Calculated properties

Within CCSD(T)//ωB97X-D3(BJ), the gas-phase dissociative ionization e⁻ + SnH3(NEt2) → SnH3 + NEt2⁺ (rearranged) + 2 e⁻ (remark: not checked against measurements) is found to have a thermodynamic energy threshold E_thr at 0 K of 7.74 eV.
Si(CH₃)₂(OSiH₃)(CH₂CH₂CF₃) + H₃PO₄ = Si(CH₃)₂(CH₂CH₂CF₃)(OP(O)(OH)₂) + SiH₃(OH) (aqueous, forward reaction) (pure water as a continuum only, non-dissociated solutes at 1 mol/L) was studied in PBE0-D3(BJ)/SMD//B3LYP-D4 (remark: checked against only a few measurements), where its reaction free energy at 25 °C equals 3.7 kJ mol⁻¹.
An O atom (bonded to 3 In and 1 Zn; 3.77 Å from the defect) at interstitial H (charge +1; as a hydroxyl; nearest metals Zn at 2.5 Å, Zn at 2.6 Å, In at 2.8 Å, In at 2.8 Å and In at 3.2 Å) in a-InGaZnO (In:Ga:Zn = 2:1:2) was studied in r²SCAN (remark: not checked against measurements; a learned potential made the glass; includes a lasting rearrangement of the glass; without the cell's charged background, about 0.2 eV higher per unit of positive charge; with the core hole its sign may differ), where its O 1s XPS binding energy shift (initial-state approximation) referenced to the mean of all O sites in the defect-free film equals 0.66 eV and its O 1s binding energy shift in the initial-state approximation, relative to the same atom without the defect equals 0.19 eV.
Within HSE06 (relaxed in HSE06) + transition-state theory with r²SCAN prefactors, F interstitial in 5:1:3 (In:Ga:Zn) amorphous In-Ga-Zn oxide (avg. over sites) (remark: a learned potential made the glass; not checked against measurements; a lower hop is often missed; one hop doesn't show how mobile it is) is found to have a lg of the lowest-barrier F migration-hop rate in s⁻¹, charge -1, at 100 °C of 0.1, a lg of the lowest-barrier F migration-hop rate in s⁻¹, charge -1, at 250 °C of 3.8 and a lg of the lowest-barrier F migration-hop rate in s⁻¹, charge -1, at 400 °C of 5.9.
Within r²SCAN, As in an interstitial position (Asᵢ) in wurtzite GaN (P6₃mc) (defect charge of +3) is found to have a distance between As and its nearest Ga neighbour of 2.48 Å, a radial force constant of the shortest As–Ga pair of 8.5 eV/Å², a distance between As and its 2nd closest neighboring Ga atom of 2.51 Å, a k_stretch(As–Ga) for the 2nd closest Ga atom to As of 7.4 eV/Å², a separation between arsenic and its 4th closest neighboring nitrogen atom of 2.51 Å and an As–N stretching force constant for the 4th nearest N atom of 0.0 eV/Å².
Within ωB97X-D3(BJ), the gas-phase abstraction Ir(Me-amd)(CO)2 + Cl → Ir(CH3NC(CH2)NCH3)(CO)2 + HCl (Me-amd: N,N'-dimethylacetamidinate) is found to have a bond length r(C–H) (reactant 1, reacting bond) of 1.10 Å, a Mayer bond order in reactant 1 of the C–H bond involved in the reaction of 0.94, a Hirshfeld partial charge on the Ir atom of the first reactant of 0.06 e and a Hirshfeld partial charge on C at the reaction center of the first reactant of -0.10 e.
an upper-layer-shifted ZrSSe/HfSe₂ bilayer, 1/6 of the long diagonal from AbC CbA, with ZrSSe on top ordered Se-Zr-S from the bottom (AbC AcB at 1/3, sites lettered bottom first, anions capitalized, common strained lattice) was studied in r²SCAN+rVV10 (remark: not checked against measurements), where its total energy relative to the AbC AcB stacking equals 41.33 meV per unit cell, its vdW gap d_vdW (atomic plane to atomic plane) equals 3.485 Å and its potential step ΔV (upper minus lower vacuum) equals 60.1 mV.
Within BEEF-vdW on rev-vdW-DF2 geometries, an ordered monolayer of the thiol C12H26S (R-SH → RS* + H*, R = dodecyl, H* on a surface anion) on uncoated RuO₂(110) substrate (surface density 3.4 molecules per nm², 2 in each cell) (remark: not checked against measurements; r2SCAN+rVV10's magnetism here may be an artefact; without spin, though the layer may be magnetic) is found to have a per-molecule reaction energy ΔEr (from the uncoated surface and gaseous reactant, ΔEr < 0 favorable) of -2.34 eV.
An In-on-P antisite defect (In_{P}) in ZB InP (charge -2, atom: P with 4 In at 2.52 to 2.59 Å, 4.3 Å from the defect) was studied in r²SCAN, where its ground-state partial charge on phosphorus from Bader analysis equals -0.83 e and its Δq_Bader(P) relative to the pristine bulk equals -0.01 e.
The band of the antisymmetric N-H stretch of weakly hydrogen-bonded NH2 bonded to Si (2 modes per cell) at the reacting site after the step N-H* + Mo(NtBu)2(NMe2)2 → N-Mo(NtBu)2(NMe2)* + HNMe2 on β-Si₃N₄(0001) functionalized with NH₂ at 6.0/nm² and NH at 6.0/nm² (in-plane cell area of 1.5 nm²) was studied in r²SCAN+rVV10 (remark: such values missed their lab check in r2SCAN+rVV10; the product may have lower forms; rough for a hydrogen-bonded group), where its 0→1 transition wavenumber (Morse oscillator estimate) equals 3437 cm^-1.
Within r²SCAN+rVV10, the reaction ZnEt* → Zn* + Et* (further dissociation; following ZnEt2 → ZnEt* + Et*; the grafted Zn is bonded to three Rh of the surface) on Rh(111) surface, no adsorbates or surface termination groups (A = 0.99 nm² per surface cell) (remark: not checked against measurements; r2SCAN+rVV10's magnetism here may be an artefact) is found to have a reaction energy ΔE of 0.15 eV and a reaction energy to the product at the most stable site found of -0.01 eV.
Within harmonic transition-state theory on RPBE//rev-vdW-DF2, the reaction Ni(Cp)* → Ni(cyclo[CCHCHCHCH])* + H* on Al-terminated NiAl(100) is found to have a log10 k_fwd (s⁻¹) at 200 °C of -2.8, a log10 k_fwd (s⁻¹) at 300 °C of -0.1, a log10 k_fwd (s⁻¹) at 400 °C of 1.8 and a log10 kb (s⁻¹ per site, unit coverages) at 300 °C of 3.2.
S at the Mo(110)/TaN(0001) coincidence interface with Ta-terminated WC-type TaN (solute replacing Mo, d = 1.2 Å from the interface plane, solute density 1/1.05 nm⁻², coincidence cell 15:14, twist 0.4°, ε(TaN) = 1.4%, -0.7%) was studied in r²SCAN (remark: not checked against measurements; an idealized interface, with no sites tried inside the TaN), where its impurity segregation energy with respect to the substitutional position in bulk Mo (negative = attractive) equals -0.72 eV.
A surface Hf atom (bonded to 5 O, and to C of the adsorbate; 1.8 Å below the adsorbate-free surface's top heavy atom) beside intact adsorbed CH2 on HfO₂(-111) (monoclinic, hydroxylated, 2.3 terminal OH nm⁻² + 2.3 bridging OH nm⁻²) (areal coverage of 0.76 per square nanometer) was studied in PBEsol ΔSCF on r²SCAN+rVV10 geometries (remark: its lab check passed, but had no case like this; its calibration, in a metal, may not carry over; at best metastable, as a reacted form is lower; a bond of the surface opens; less sure for a transition metal in a compound), where its BE(Hf 4f7/2) relative to E_vac of the surface prior to adsorption (single-line experimental calibration) equals 20.75 eV.
Ca substituting for Sr (Ca_{Sr}) in Aurivillius-phase SrBi₂Ta₂O₉ (Cmc2₁) was studied in HSE (remark: a further charge may be stable), where its only stable charge state equals 0.00 e.
gaseous Ni(CO)2(NMe3) (name: dicarbonyl(trimethylamine)nickel) was studied in G0W0@ωB97X-D3(BJ)//ωB97X-D3(BJ) (remark: not checked against measurements), where its binding energy of occupied level 1 counted down from the HOMO, degenerate levels counted once equals 7.0 eV, its binding energy of occupied level 2 counted down from the HOMO, degenerate levels counted once equals 7.2 eV, its binding energy of occupied level 3 counted down from the HOMO, degenerate levels counted once equals 7.2 eV, its binding energy of occupied level 4 counted down from the HOMO, degenerate levels counted once equals 7.3 eV, its binding energy of occupied level 5 counted down from the HOMO, degenerate levels counted once equals 7.7 eV and its binding energy of occupied level 6 counted down from the HOMO, degenerate levels counted once equals 10.8 eV.
B substituting for C (B_{C}) in zinc-blende SiC (μ_tot(q = 0) = 1 μB, μ_tot(q = -1) = 0 μB) was studied in r²SCAN (remark: from an extrapolated curve; such barriers missed their lab check, and real ones can be far lower), where its Marcus activation energy for electron capture by the defect in charge state 0 equals 0.92 eV, its height of the crossing point above the initial-state minimum in the configuration coordinate diagram, hole capture at q = -1 equals 0.03 eV and its Marcus barrier height for hole trapping at the defect with charge -1 equals 0.01 eV.
Within r²SCAN-D4/SMD//B3LYP-D4, the In(OH)₂(H₂O)-PH₂ + H₂O₂ reaction in water (In–P bond oxidation, cluster model of InP) (1 extra explicit H2O, 1 M etchant, multistep oxidation) (remark: this method missed its lab check; includes the metal's uptake of water; the metal may hold too few waters) is found to have a ΔG of the reactant complex vs. separated reactants (25 °C) of -12.5 kJ mol⁻¹, a Gibbs energy of the first transition state relative to the separated reactants (P-O forms, O-O breaks and H transfer, 25 °C) of 61.2 kJ/mol, a first-intermediate Gibbs energy relative to separated reactants, bond unbroken and no new group apart from water on the metal after oxidant splitting at 25 °C of -322.1 kJ mol⁻¹, a ΔG of TS2 vs. separated reactants (In–O formation, 25 °C) of -313.6 kJ mol⁻¹, a Gibbs energy of the second intermediate relative to the separated reactants (with the bond whole and a new group other than water on the metal after the oxidant has split, 25 °C) of -323.4 kJ/mol and a Gibbs energy of the third intermediate relative to the separated reactants (with the bond whole and a new group other than water on the metal after the oxidant has split, 25 °C) of -298.5 kJ/mol.
Within r²SCAN, Si substituting for Al at the Al core of a 30° Shockley partial in AlSb (F-43m) (Burgers vector 1/6⟨112⟩, line along ⟨110⟩, glide plane (111), core structure: glide set, with its core atoms paired along the line, one defect per 17.5 Å of line) (remark: this method missed its lab check in Si; includes the potential of a charged line, which depends on the cell) is found to have a dislocation binding energy for a Fermi level 0.14 eV above the valence band maximum, positive if attractive of 0.86 eV and a dislocation binding energy for a Fermi level 1 eV above the valence band maximum, positive if attractive of 0.86 eV.
Within LAK on r²SCAN geometries, a Ga atom (bonded to 4 O; 3.99 Å from the defect) at an O vacancy (charge 0; the missing O was bonded to 2 In, 1 Ga and 1 Zn; nearest metals In at 1.7 Å, Ga at 1.8 Å, Zn at 2.2 Å, In at 2.4 Å and In at 3.4 Å) in a-InGaZnO (In:Ga:Zn = 3:2:1) (remark: such values missed their lab check; a learned potential made the glass) is found to have a C_Q(⁷¹Ga) of 11.2 MHz.
the aqueous equilibrium [Bi(NH2OH)(H2O)7]³⁺ + NH2OH ⇌ [Bi(NH2OH)2(H2O)6]³⁺ + H2O (ligand, in any protonation state: hydroxylamine) was studied in PBE0-D3(BJ)/SMD//B3LYP-D4 with no outer waters (remark: the same calculation in ωB97M-V/SMD missed its lab check; the method's mean absolute error on like measurements is 10.0 log units), where its binding constant expressed as log10 K at 25 °C equals 3.5.
An O atom (in C6H15O3Ti; bonded to C and Ti; one of 2 alike) of the adsorbed product of the step O-Ti(OiPr)3* + H2O → O-Ti(OH)(OiPr)2* + iPrOH (earlier: Ti(OiPr)4 binds at O-H and loses OiPr as iPrOH) on amorphous Ta₂O₅ with a surface OH density of 4.7 nm⁻² (areal coverage of 0.79 per square nanometer) was studied in PBEsol ΔSCF on r²SCAN+rVV10 geometries (remark: its lab check passed, but had no case like this; one small patch, and a learned potential made the glass; the surface is metastable, as it has a lower form; the product may have lower forms), where its BE(O 1s) relative to E_vac of the surface prior to adsorption (single-line experimental calibration) equals 535.65 eV and its oxygen 1s core-electron binding energy shift (ΔCEBE) from the same level in the substrate equals 0.31 eV.
Within ωB97M-V/SMD//B3LYP-D4, the aqueous cleavage of the Zr-O bond of ZrF3-OZr(OH)3 (a cluster model of ZrO2) by H3PO4 (3 further explicit waters, etchant at 1 mol/L, a path on which the metal first binds the new group) (remark: this method missed its lab check; includes the metal's uptake of water; the metal may hold too few waters; forms with a further bridge, which can be much lower, were left out) is found to have a ΔEel(separated reactants → TS4, Zr–O scission) of -184.8 kJ mol⁻¹.
Within HISS + one-dimensional multiphonon theory with HSE06 coupling, a S-on-Zn antisite defect (S_{Zn}) in zinc-blende ZnS (F-43m) (μ_tot(q = +1) = 1 μB, μ_tot(q = 0) = 0 μB) (remark: the carrier changes its orbital on the way; from an extrapolated curve; such values missed their lab check badly, and real capture can be far faster) is found to have a σp (direct multiphonon, 300 K, q = 0) of 5.1e-15 cm².
Within r²SCAN, diffusion of Ti along the (11-22)[1-100] symmetric tilt GB in hcp Ru (remark: this method missed its lab check) is found to have a segregation energy referenced to the solute's lowest-energy site in bulk Ru (negative values favor segregation) of -0.28 eV.
Within r²SCAN-D4/SMD//B3LYP-D4 with 12 explicit outer waters, the reaction [WO(OH)₃(H₂O)₂] + C₂H₄O₂ ⇌ [WO(C₂H₃O₂)(OH)₂(H₂O)₂] + H₂O in aqueous solution (ligand, in any protonation state: acetate) (remark: not checked against measurements, and ωB97M-V/SMD's mean absolute error on binding constants is 2.5 log units) is found to have a logarithm of the equilibrium constant (log_10 K) at 25 °C of 2.0.
Within ωB97X-D3(BJ), gaseous RuH(SiCl3)(C6H6) is found to have an electric dipole magnitude of 5.35 D.
Within r²SCAN with HSE06 band edges, interstitial C in GaAl3P4 (P-43m) (an ordered alloy, in the growth that favours it most, with chemical potentials relative to the elements of 0 eV for C) (remark: a lower state may be missing; the defect may not keep this charge in a larger cell; an unsure finite-size correction; not checked against measurements) is found to have a formation energy (charge +4, Fermi level at VBM) of 4.11 eV.
interstitial O near the interface of amorphous HfO2 on amorphous InGa3Zn2O8 (3.1 Å into the amorphous HfO2 from interface 1, bonded to 1 Hf + 2 O at charge +2, bonded to 4 Hf at charge -2) was studied in HISS (remark: one site in one model; the defect moves or rebonds away from this site; its depth differs with its charge; the same calculation in HSE06 missed its lab check), where its (+2/+1) charge transition level above the a-InGa₃Zn₂O₈ VBM equals 2.01 eV.
F in an interstitial position (Fᵢ) in alpha-Al₂O₃ (charge state +1, free-carrier scattering neglected, directionally averaged) was studied in HSE06 (partly with r²SCAN force constants) + T-matrix and Boltzmann transport (remark: the same calculation in r2SCAN missed its lab check on dopants that give free carriers; the defect's scattering is probably a little low; may not be converged in the phonon mesh), where its defect concentration for a 10% reduction in lattice thermal conductivity at 300 K equals 3e+19 cm^-3 and its defect concentration for a 50% reduction in lattice thermal conductivity at 300 K equals 4.4e+20 cm^-3.
Within TASK on r²SCAN geometries, In2O3 (Ia-3) with Br on 2.08% of the O sites (9.5×10²⁰ cm⁻³) (periodic array of neutral dopants, at the undoped r2SCAN lattice, no spin-orbit coupling) (remark: the same calculation in HSE06 missed its lab check) is found to have a computed energy gap change of the dopant-free host with an equal number of excess electrons in a homogeneous neutralizing background of -0.053 eV, an absorption-edge blueshift for the pristine host with as many added electrons and a uniform compensating background of 1.084 eV, a m*e,opt of the undoped host at matched carrier density with jellium compensation of 0.395 m_e and an unscreened plasma frequency of the undoped host with the same number of electrons in a jellium background of 1.83 eV.
Within HSE06 ΔSCF on r²SCAN geometries, a defect pair of La substituting for Hf and a vacant O site (La_{Hf}–Va_{O}) in hafnon (HfSiO₄) (charge +1, atom: Si with 4 O at 1.60 to 1.75 Å, 2.5 Å from the defect) (remark: such values missed their lab check; the frozen core may make Si's shifts 10 to 20% too large) is found to have a Si 2p binding energy shift with respect to the pristine bulk of 0.77 eV.